PET-OMAD-S (machine-learned potential) gives hexagonal iridium monoboride (space group P63/mmc, No. 194) an average volume per atom of 10.3 Å³ per atom. DFT-PBEsol predicts that tetragonal Cu2InGaTe4 (space group I-42m, No. 121) has an elastic stiffness c44 of 31.25 GPa, an isotropic Poisson ratio (VRH) of 0.313, a polycrystalline longitudinal elastic wave velocity vl of 3.720 km s⁻¹, an aggregate shear-wave velocity VS of 1.941 km s⁻¹ and an elastic Debye temperature θD of 212.6 K.